* BaMnOsO6 in P312, -3% biaxial strain in the (0001) plane: r2SCAN-L theoretical Eg 0.00 eV
* YTe in P63/mmc, on the lattice of ScTe: r²SCAN theoretical Eg 0.00 eV; vs experimental value: unstrained YTe (Fm-3m): band gap 0 eV (a metal, no gap)
* Ni12AlP3 in P4/mmm, tetragonal, -0.8% isotropic strain within the (100) plane: HSE theoretical Eg 0.00 eV
* MgRuAl in Amm2, orthorhombic: r²SCAN theoretical Eg 0.00 eV
* KCNO in Pbcm, orthorhombic: HSE06@PBE theoretical Eg 6.24 eV
* La4CoBi2 in I4/mmm: HSE12 theoretical Eg 0.00 eV
* TaMo2B2 in P4/mbm, tetragonal, +2.4% (001) biaxial strain, out-of-plane dimension fixed: r²SCAN theoretical Eg 0.00 eV
* In3NAs2 in P3m1, trigonal, 3 GPa: HSE theoretical Eg 0.00 eV